Computed values

| Compound | Method | Remark | Result |
|---|---|---|---|
| In0.625Ga0.375As0.5P0.5/InP on InP(001) | HSE06 with spin–orbit coupling | - | ΔEc (InP relative to In0.625Ga0.375As0.5P0.5) 0.126 eV; ΔEv (In0.625Ga0.375As0.5P0.5 relative to InP) 0.279 eV; calculated Eg(In0.625Ga0.375As0.5P0.5) 0.980 eV; calculated Eg(InP) 1.38 eV |
| junction between GaSb and Zn0.125Cd0.625Mg0.25Se grown on GaSb(110) | HSE06 with spin–orbit coupling | this method failed a lab check: barrier for electrons | ΔEc (Zn0.125Cd0.625Mg0.25Se relative to GaSb) -0.469 eV |
| junction between LaGaO3 and La0.5Y0.5ScO3 grown on SrTiO3(001) | a dielectric-dependent hybrid with spin–orbit coupling | this method failed a lab check: barrier for electrons | ΔEc (La0.5Y0.5ScO3 relative to LaGaO3) 0.683 eV |
| junction between Ge and Si0.34375Ge0.65625 grown on Si0.34375Ge0.65625(001) | HSE06 with spin–orbit coupling | - | ΔEc (Si0.34375Ge0.65625 relative to Ge) -0.112 eV; ΔEv (Ge relative to Si0.34375Ge0.65625) 0.351 eV; calculated Eg(Ge) 0.697 eV; calculated Eg(Si0.34375Ge0.65625) 0.937 eV |
| junction between Na0.5Ag0.5NbO3 and NaTa0.75Nb0.25O3 grown on SrTiO3(001) | a dielectric-dependent hybrid with spin–orbit coupling | this method failed a lab check: barrier for electrons | ΔEc (NaTa0.75Nb0.25O3 relative to Na0.5Ag0.5NbO3) 0.590 eV |
| junction between In0.8125Ga0.1875As and In0.8125Ga0.1875P grown on InP(001) | HSE06 with spin–orbit coupling | - | ΔEc (In0.8125Ga0.1875P relative to In0.8125Ga0.1875As) 0.483 eV; ΔEv (In0.8125Ga0.1875As relative to In0.8125Ga0.1875P) 0.464 eV; calculated Eg(In0.8125Ga0.1875As) 0.421 eV; calculated Eg(In0.8125Ga0.1875P) 1.37 eV |
| junction between BiAl0.25Y0.75O3 and KTaO3 grown on LaScO3(001) | a dielectric-dependent hybrid with spin–orbit coupling | this method failed a lab check: barrier for electrons | ΔEc (KTaO3 relative to BiAl0.25Y0.75O3) -0.716 eV |
| junction between SrHf0.25Ti0.75O3 and Sr0.5Pb0.5TiO3 grown on SrTiO3(001) | a dielectric-dependent hybrid with spin–orbit coupling | this method failed a lab check: barrier for electrons | ΔEc (Sr0.5Pb0.5TiO3 relative to SrHf0.25Ti0.75O3) -0.103 eV |
| La0.5Bi0.5Ga0.5Y0.5O3/LaGa0.5Y0.5O3 on KTaO3(001) | a dielectric-dependent hybrid with spin–orbit coupling | this method failed a lab check: barrier for electrons | ΔEc (LaGa0.5Y0.5O3 relative to La0.5Bi0.5Ga0.5Y0.5O3) 2.10 eV |
| junction between Si0.90625Sn0.09375 and Si0.1875Ge0.8125 grown on Ge(001) | HSE06 with spin–orbit coupling | - | ΔEc (Si0.1875Ge0.8125 relative to Si0.90625Sn0.09375) 0.572 eV; ΔEv (Si0.90625Sn0.09375 relative to Si0.1875Ge0.8125) -0.309 eV; calculated Eg(Si0.1875Ge0.8125) 0.824 eV |
| junction between β-In0.25Ga1.75O3 and β-Ga2O3 grown on β-Ga2O3(−201) | a dielectric-dependent hybrid with spin–orbit coupling | - | ΔEc (β-Ga2O3 relative to β-In0.25Ga1.75O3) 0.0345 eV; calculated Eg(β-In0.25Ga1.75O3) 4.87 eV; calculated Eg(β-Ga2O3) 5.05 eV |
| junction between β-AlIn0.25Ga0.75O3 and β-In0.25Ga1.75O3 grown on β-AlIn0.25Ga0.75O3(010) | a dielectric-dependent hybrid with spin–orbit coupling | - | ΔEc (β-In0.25Ga1.75O3 relative to β-AlIn0.25Ga0.75O3) -0.878 eV; calculated Eg(β-AlIn0.25Ga0.75O3) 5.80 eV; calculated Eg(β-In0.25Ga1.75O3) 4.87 eV |
| junction between GaSb and Al0.8125Ga0.1875Sb grown on GaSb(001) | HSE06 with spin–orbit coupling | - | ΔEc (Al0.8125Ga0.1875Sb relative to GaSb) 0.417 eV; ΔEv (GaSb relative to Al0.8125Ga0.1875Sb) 0.365 eV; calculated Eg(GaSb) 0.589 eV; calculated Eg(Al0.8125Ga0.1875Sb) 1.37 eV |
| junction between GaSb and In0.1875Ga0.8125Sb grown on GaSb(001) | HSE06 with spin–orbit coupling | - | ΔEc (In0.1875Ga0.8125Sb relative to GaSb) -0.0985 eV; ΔEv (GaSb relative to In0.1875Ga0.8125Sb) -0.0655 eV; calculated Eg(GaSb) 0.589 eV; calculated Eg(In0.1875Ga0.8125Sb) 0.425 eV |
| junction between AlSb and GaAs0.0625Sb0.9375 grown on GaAs0.0625Sb0.9375(001) | HSE06 with spin–orbit coupling | - | ΔEc (GaAs0.0625Sb0.9375 relative to AlSb) -0.448 eV; ΔEv (AlSb relative to GaAs0.0625Sb0.9375) -0.401 eV; calculated Eg(AlSb) 1.41 eV; calculated Eg(GaAs0.0625Sb0.9375) 0.561 eV |
| junction between In0.875Ga0.125As and In0.5Al0.5As grown on InP(001) | HSE06 with spin–orbit coupling | - | ΔEc (In0.5Al0.5As relative to In0.875Ga0.125As) 0.678 eV; ΔEv (In0.875Ga0.125As relative to In0.5Al0.5As) 0.382 eV; calculated Eg(In0.875Ga0.125As) 0.369 eV; calculated Eg(In0.5Al0.5As) 1.43 eV |